| Formula | Method | ΘD (elastic) [K] | measured |
|---|---|---|---|
| α-titanium | DFT-PBE | 406.2 | Debye temperature 426 K (α, hcp) |